Computed values

formula, symmetry, theory, shear modulus [GPa], Young's modulus [GPa]
Y2Te3S2, Cmcm, r2SCAN, 21, 53
Sr2YIrO6, P21/c, r2SCAN, 60, 158
tetragonal AlIn₂Ag₂CuMg₆, "P4/mmm, #123", r2SCAN, 24, 64
triclinic ordered BeInAlSe₀.₅S₃.₅, "P1, #1", r2SCAN+rVV10, 31, 78
trigonal Np₃La₂O₈Se, "P3̄m1, #164", r2SCAN+U, 55, 147
rhombohedral ScBe₂SbO₆, "R3̄, #148", r2SCAN, 109, 277
tetragonal CdSb₂, "P4₁2₁2, #92", r2SCAN+rVV10, 16, 43
LiCa2Pd6, Fm-3m, r2SCAN, 13, 36
Zr6Al3BC7, R3m, r2SCAN, 143, 347
trigonal ZrSc₆Te₉, "P3̄1m, #162", r2SCAN, 32, 79
trigonal ordered K₀.₅Li₀.₅ZnAs, "P3̄m1, #164", r2SCAN+rVV10, 27, 68
hexagonal Rh₂B, "P6₃/mmc, #194", r2SCAN, 89, 240
InGaTe2, R3m, r2SCAN, 11, 27
Ti6Si2C, P-62m, r2SCAN, 120, 292
hexagonal Mn₂AsTe, "P6̄m2, #187", r2SCAN, 23, 61
orthorhombic Nb₂HgO₆, "Pbcn, #60", r2SCAN, 38, 103